Within r2SCAN+D3(BJ), W3NbSe7Te (P3m1, no. 156) is found to have a D(E) averaged from about 0.4 eV below to about 0.4 eV above EF of 0.259 states/eV per atom. Within rev-vdW-DF2, SnSr2I6 (R-3m, no. 166) is found to have a CBM effective mass of 0.40 m₀.